{"formula": "W2Ti", "sg": "Cmmm", "case": "-0.75% biaxial strain in the (001) plane", "xc": "EAM (force field)", "volume per atom [Å³ per atom]": 16.3}